Zr-Al compound ZrAl$_3$ (C2/m, no. 12), point defect Ta$_\text{Zr}$, 1 of 8 replaced
functional: AM05
density of electronic states g(E) within roughly 0.4 eV on either side of the Fermi level: 0.283 states/eV per atom

MoPBr (P63mc), sheet, 3 layers
functional: LDA
cleaving energy: 0.88 J/m2

Hf2ZrSi3N8 (P1)
functional: PET-OMat-S (machine-learned potential)
transverse acoustic velocity v$_T$ in polycrystalline form: 3.442 km s⁻¹
Debye temperature Θ$_D$ from the average sound velocity: 500.7 K

Sn2GeSeTe2 (P3m1)
functional: AM05
remark: doubtful: it includes the strain energy of another functional's geometry
E$_f$: -0.24 eV per atom